DFT results

crystal  space group  case  theory  remark  formation enthalpy [eV]
Ti<sub>3</sub>Ir<sub>2</sub>Pd  #123  neutral palladium-on-iridium antisite, 24-atom cell, from the pure elements  HSE  doubtful: it includes the strain energy of another functional's geometry  0.8
ZrCu<sub>6</sub>Ga<sub>6</sub>  #12  neutral gallium vacancy (site 1 of 3), 26-atom cell, from the pure elements  HSE  doubtful: it includes the strain energy of another functional's geometry  1.9
La<sub>2</sub>RhSi<sub>3</sub>  #191  neutral interstitial silicon, 24-atom cell, from the pure elements  rev-vdW-DF2  doubtful: it includes the strain energy of another functional's geometry  1.9
antiperovskite La<sub>3</sub>PbC  -  neutral lead vacancy, 40-atom cell, from the pure elements  HSE  doubtful: it includes the strain energy of another functional's geometry  4.2
Rh<sub>2</sub>PdSi<sub>2</sub>  #127  neutral palladium vacancy, 30-atom cell, from the pure elements  r²SCAN  doubtful: it includes the strain energy of another functional's geometry  1.1
In<sub>2</sub>Ga<sub>3</sub>BAs<sub>6</sub>  #25  neutral indium vacancy (site 1 of 2), 24-atom cell, from the pure elements  HSE  doubtful: it includes the strain energy of another functional's geometry  3.1
CaH2O2  P21/c  neutral H vacancy (site 2 of 2), 40-atom cell, from the pure elements  r2SCAN+D3(BJ)  doubtful: it includes the strain energy of another functional's geometry  2.8
SrCu<sub>12</sub>  #12  neutral copper vacancy (10-fold site), 26-atom cell, Cu-rich  r²SCAN  -  1.2
Ta<sub>2</sub>Nb<sub>5</sub>Pd  #139  neutral niobium-on-palladium antisite, 32-atom cell, from the pure elements  HSE  doubtful: it includes the strain energy of another functional's geometry  0.4
Rb<sub>2</sub>MgFeH<sub>6</sub>  #164  neutral hydrogen vacancy, 60-atom cell, from the pure elements  r2SCAN+rVV10  doubtful: it includes the strain energy of another functional's geometry  1.6
Hf2TiTaN  P4/mmm  neutral Hf-on-Ta antisite, 30-atom cell, from the pure elements  r2SCAN+SOC  -  0.1
Lu<sub>2</sub>AlNbO<sub>7</sub>  #8  neutral lutetium vacancy, 33-atom cell, from the pure elements  r²SCAN  -  14.1
In<sub>3</sub>Sn<sub>5</sub>  #47  neutral indium vacancy (next to 2 In and 10 Sn), 32-atom cell, In-rich  r²SCAN  doubtful  0.0
PdCu<sub>2</sub>Se<sub>4</sub>  #74  neutral selenium vacancy (next to 2 Cu and 2 Pd), 28-atom cell, from the pure elements  MACE-MPA-0 (machine-learned potential)  -  0.9
Ta<sub>2</sub>IrAl<sub>3</sub>  #194  neutral iridium-on-tantalum antisite, 36-atom cell, from the pure elements  rev-vdW-DF2  doubtful: it includes the strain energy of another functional's geometry  0.2
AgAl<sub>7</sub>  #166  neutral hydrogen interstitial, 32-atom cell, Ag-rich  r²SCAN  -  0.8
Mo<sub>3</sub>RuFe<sub>8</sub>  #156  neutral molybdenum vacancy (next to 12 Fe, 1 Mo and 3 Ru), 36-atom cell, from the pure elements  PET-OMat-S (machine-learned potential)  -  3.4
Zn4SSe2Te  I-4  neutral Se-on-S antisite, 32-atom cell, from the pure elements  GGA-PBEsol  -  0.2
ordered Sn<sub>0.4</sub>Ge<sub>0.6</sub>  #80  neutral interstitial germanium, 30-atom cell, Sn-rich  optB88-vdW  doubtful: it includes the strain energy of another functional's geometry  2.7
ordered Sn<sub>0.125</sub>Ge<sub>0.875</sub>  #146  neutral germanium vacancy (site 2 of 3), 32-atom cell, Ge-rich  HSE  doubtful: it includes the strain energy of another functional's geometry  1.4
Zr<sub>8</sub>ZnN<sub>4</sub>  #2  neutral zirconium vacancy (site 2 of 2), 26-atom cell, from the pure elements  r²SCAN  -  3.7
La2ZnIn  P4/mmm  neutral In-on-Zn antisite, 32-atom cell, from the pure elements  vdW-DF  doubtful: it includes the strain energy of another functional's geometry  0.1
Cs<sub>2</sub>BaThS<sub>4</sub>  #10  neutral sulfur-on-thorium antisite, 32-atom cell, from the pure elements  GGA-PBEsol  -  8.3
RhCo<sub>8</sub>  #139  neutral cobalt vacancy (next to 10 Co and 2 Rh), 27-atom cell, Rh-rich  MACE-MPA-0 (machine-learned potential)  -  1.7
RaMn<sub>2</sub>Bi<sub>2</sub>  #139  neutral bismuth-on-manganese antisite, 25-atom cell, from the pure elements  GGA-PBEsol  -  0.7
Pt<sub>2</sub>Ag<sub>3</sub>  #10  neutral platinum vacancy (next to 10 Ag and 2 Pt), 40-atom cell, Ag-rich  HSE  doubtful: it includes the strain energy of another functional's geometry  0.9
Zr<sub>3</sub>AuC  #63  neutral hydrogen interstitial, 30-atom cell, from the pure elements  r2SCAN+SOC  doubtful: it includes the strain energy of another functional's geometry  -0.9
NbSn<sub>2</sub>S<sub>6</sub>  -  neutral tin vacancy in a sheet, 36-atom cell, from the pure elements  PET-OMAD-S (machine-learned potential)  -  3.5
ZrGe<sub>2</sub>Si<sub>3</sub>N<sub>8</sub>  #9  neutral interstitial germanium, 28-atom cell, from the pure elements  GGA-PBEsol  -  3.0
BaCu2Sb2  P4/nmm  neutral Ba vacancy, 30-atom cell, from the pure elements  optB88-vdW  doubtful: it includes the strain energy of another functional's geometry  3.5
Hf<sub>2</sub>Ta<sub>2</sub>C<sub>3</sub>  #160  neutral tantalum-on-hafnium antisite (3-fold site), 28-atom cell, from the pure elements  r²SCAN  -  0.4
Hf3ZrC2N2  C2/m  neutral Hf vacancy (next to 2 C and 4 N), 32-atom cell, from the pure elements  r2SCAN+D3(BJ)  doubtful: it includes the strain energy of another functional's geometry  4.6